Calculated properties

compound, space group, case, functional, remark, formation energy [eV]
D019 yttrium trialuminide, -, "Va_{Y} (q = 0) defect, 24-atom cell, Y-rich", GGA-PBEsol, -, 3.24
GaAlPAs, Pmm2, "neutral As-on-P antisite, 32-atom cell, from the pure elements", DFT-LDA, doubtful: it includes the strain energy of another functional's geometry, 0.17
2H-CuAlO2, P63/mmc, "neutral Al-on-Cu antisite, 32-atom cell, from the pure elements", GGA-PBEsol, -, -0.49
enargite-type copper selenophosphate, -, "Va_{Se} (q = 0) defect (site 3 of 3), 32-atom cell, from the pure elements", PET-OMAD-S+D3(BJ) (machine-learned potential), -, 2.05
CuAl2-type Zr₂Ni, -, "Cᵢ (q = 0) defect, 24-atom cell, Ni-rich", r²SCAN, doubtful: it includes the strain energy of another functional's geometry, 0.01
hexagonal InGaSe₂, P6̄m2, "In_{Ga} (q = 0) defect, 32-atom cell, from the pure elements", DFT-LDA, doubtful: it includes the strain energy of another functional's geometry, 0.08
Sn3GeO8, Cmmm, "neutral Sn vacancy (site 1 of 2), 24-atom cell, from the pure elements", PBE+D3(BJ), doubtful: it includes the strain energy of another functional's geometry, 11.06
monoclinic TaNb₃P₄, C2, "Va_{Nb} (q = 0) defect (site 2 of 2), 32-atom cell, from the pure elements", DFT-LDA, doubtful: it includes the strain energy of another functional's geometry, 4.99